compound; symmetry; method; volumetric mass density [g/cm³]; decomposition energy (negative if stable) [meV atom⁻¹]; total DOS at the Fermi energy [per eV per atom]
Bi7ZnGe8Te20; P3m1; r2SCAN+D4; 6.92; 66; 0.36